tetragonal Au5ZnBi [P4/mmm]
functional: r2SCAN
number of 5d electrons per gold atom in filled states: 9.7
Au 5d-band center vs. EF (occupied states): -4.61 eV
number of 3d electrons per zinc atom in filled states: 10
Zn 3d-band center vs. EF (occupied states): -7.84 eV
number of 6s electrons per bismuth atom in filled states: 2.0
Bi 6s-band center vs. EF (occupied states): -10.99 eV

orthorhombic Ba2CeZnS5 [Cmc21]
functional: r2SCAN+rVV10
number of 5p electrons per barium atom in filled states: 6.0
VBM-referenced center of mass of the occupied Ba 5p partial DOS: -11.71 eV
number of 5d electrons per cerium atom in filled states: 2.2
number of 4f electrons per cerium atom in filled states: 1.0
VBM-referenced center of mass of the occupied Ce 4f partial DOS: -0.96 eV
number of 3d electrons per zinc atom in filled states: 10

monoclinic Na2Sc2ZrS6 [C2/m]
functional: r2SCAN
number of 3d electrons per scandium atom in filled states: 1.6
number of 4d electrons per zirconium atom in filled states: 2.5
number of 3p electrons per sulfur atom in filled states: 4.9
VBM-referenced center of mass of the occupied S 3p partial DOS: -2.03 eV

cubic Fr2LiYbI6 [Fm-3m]
functional: r2SCAN+rVV10
number of 5d electrons per ytterbium atom in filled states: 2.0
number of 4f electrons per ytterbium atom in filled states: 13.3
Yb 4f-band center vs. EF (occupied states): -1.47 eV
number of 5p electrons per iodine atom in filled states: 5.5
I 5p-band center vs. EF (occupied states): -1.29 eV